DFT results

## tetragonal WSi2 (I4/mmm)
DFT (PBEsol) results
lattice parameter a: 3.207 Å
cell length c: 7.827 Å
theoretical density: 9.904 g/cm³
mean nearest-neighbour distance: 2.598 Å
minimum distance between any two atoms: 2.591 Å
experiment: a = 3.21, c = 7.829 Å (tetragonal), density = 9.75 g/cm³ (MoSi2 type (C11b), X-ray density)

## ordered Sc₀.₅Al₀.₅N (P4̄m2)
DFT (PBEsol) results
relative permittivity εr (electronic contribution, averaged over directions): 5.927

## ordered Zn₀.₅Cd₀.₅Ga₀.₅Al₁.₅O₄ (R3m), neutral Zn(Al) defect, 28-atom cell
DFT (PBEsol) results
average displacement of first-nearest-neighbor atoms away from the defect site: 0.104 Å
max. displacement of host atoms: 0.130 Å

## Pt3Hg (Pm-3m), (111) surface, 6.9 Å film
r2SCAN meta-GGA results
E_surf: 1.2 J/m²

## In4GaSb5 (Cm), (010) surface, 4.6 Å film
DFT (PBE) results
E_surf: 0.3 J/m²

## gold (Au) (Fm3̄m), (001)-oriented surface, 8.2 Å film
RPBE results
average DOS within approximately ±0.2 eV of the Fermi level: 0.277 states/eV per atom

## alpha-cristobalite SiO2 (P41212)
AM05 results
calculated max. energy gap near EF: 5.828 eV
calculated electronic gap between occupied and empty levels: 5.828 eV
experiment: SiO2 (quartz, P3121): band gap = 9.0 eV (approximate)

## ordered In₀.₅Ga₀.₅Sb₀.₅As₀.₅ (P3m1)
MACE-MPA-0 (machine-learned potential) results
atomic volume: 30 A^3/atom

## ordered Mg₀.₅Cd₀.₅Se (P3m1), (112̄0)-oriented surface, 6.5 Å film
HSE06@PBE results
calculated Eg: 3.0 eV

## ordered Ga₀.₅Al₁.₅O₃ (R3), neutral Ga(Al) defect (site 2 of 3), 70-atom cell, from the pure elements
DFT (PBE) results
ΔEf: 3.0 eV

## boron phosphide (BP) (I4̄m2), Si(B) defect, under +1.5% of biaxial strain in the (001) plane, 1 in 16
r2SCAN meta-GGA results
substitution energy: 2.2 eV

## Hg2SSe (Cm), (010) surface, 6.4 Å film
DFT (PBE) results
remark: doubtful: it includes the strain energy of another functional's geometry
E_surf: 0.1 J/m²

## C1b MnPtSb, neutral V(Pt) defect, 24-atom cell
r2SCAN meta-GGA results
average displacement of first-nearest-neighbor atoms away from the defect site: -0.104 Å
max. displacement of host atoms: 0.136 Å

## ordered Ga₀.₂₅Al₀.₇₅Sb (R3m), (112̄0)-oriented surface, 4.4 Å film
DFT (PBE) results
calculated Eg: 1.4 eV

## Ti₂NbN₃ (Immm), (001)-oriented surface, 9.1 Å film
DFT (PBEsol) results
mean nearest-neighbour distance: 2.060 Å
height difference between the highest and lowest nuclei in the film: 7.580 Å
minimum distance between any two atoms: 1.987 Å

## B₂NP (P3m1), (112̄0)-oriented surface, 4.3 Å film
DFT (PBEsol) results
IP: 5.4 eV

## LaAgSb₂ (P4/nmm)
r2SCAN meta-GGA results
average DOS within approximately ±0.4 eV of the Fermi level: 0.251 states/eV per atom

## ordered Hf₀.₆Zr₀.₄S₁.₈Se₀.₂ (Cm), two-dimensional crystal, 1 layer
r2SCAN+D3(BJ) results
mean nearest-neighbour distance: 2.554 Å
vertical height h between the lowest and highest atoms: 3.112 Å
lattice parameter a: 3.668 Å
b: 31.73 Å

## SrCaGe (Pnma), (001)-oriented surface, 9.2 Å film
SevenNet-l3i5 (machine-learned potential) results
E_surf: 0.4 J/m²

## AlAg (P4/mmm)
EAM (force field) results
VRH shear modulus G: 30.01 GPa
aggregate Young's modulus Y (VRH): 82.19 GPa
enthalpy of mixing ΔH_mix with respect to pure Fm3̄m silver and Fm3̄m aluminum: -38.34 meV atom⁻¹
Poisson's ratio (Voigt–Reuss–Hill average): 0.369
longitudinal wave velocity of the polycrystalline aggregate: 4.653 km/s
aggregate shear-wave velocity VS: 2.118 km/s

## GeS, Br substituting for S in a sheet, 1 in 16
DFT (PBEsol) results
remark: doubtful: it includes the strain energy of another functional's geometry
substitution energy: 0.8 eV

## ScCd₃ (P6₃/mmc), (0001)-oriented surface, 7.4 Å film
DFT (PBE) results
mean nearest-neighbour distance: 3.089 Å
height difference between the highest and lowest nuclei in the film: 5.109 Å
minimum distance between any two atoms: 3.040 Å

## SrAl2Si2 (P-3m1), (11-20) surface, 8.4 Å film
PBE+D3 results
EA: 3.2 eV

## BiSbSe₃ (R3m), two-dimensional crystal, 2 layers
HSE06 hybrid DFT results
remark: doubtful
EA: 5.0 eV

## ZrSi2 (Fddd)
r2SCAN meta-GGA results
average DOS within approximately ±0.4 eV of the Fermi level: 0.324 states/eV per atom

## Be₃ZnO₃Se (Pm)
HSE06@PBE results
calculated max. energy gap near EF: 1.297 eV
calculated electronic gap between occupied and empty levels: 1.297 eV

## Ti₂WSi₆ (C222), neutral V(W) defect, 36-atom cell
DFT (PBEsol) results
average displacement of first-nearest-neighbor atoms away from the defect site: -0.055 Å
max. displacement of host atoms: 0.125 Å

## InH3O3 (P63/m)
r2SCAN meta-GGA results
remark: doubtful: it includes the strain energy of another functional's geometry
formation enthalpy: -1.2 eV per atom
experiment: InH3O3 (Im-3): formation enthalpy = -895 kJ/mol (298 K)

## Ni₄FePt₃ (I4/mmm)
EAM (force field) results
atomic volume: 12 A^3/atom

## PdPt3S4 (Fmmm)
PET-OMat-S (machine-learned potential) results
atomic volume: 19 A^3/atom

## Al₃AsSb₂ (Imm2), (010)-oriented surface, 12.7 Å film
PET-OMat-S (machine-learned potential) results
E_surf: 0.5 J/m²

## ordered W₀.₂₅Mo₀.₇₅Te₁.₂₅Se₀.₇₅ (Pm)
r2SCAN+rVV10 results
remark: doubtful
electron band mass: 0.58 m₀